Compound & System & Functional & Remark & Segregation energy from substitutional solution in bulk molybdenum (negative when the solute is bound) [eV] \\
\hline
Ga at the Σ7 (321)[-111] STGB of bcc Mo & Mo substitutional site, 2.9 Å off the boundary plane, 1 solute/0.93 nm² & r²SCAN & this method missed its lab check & -0.12 \\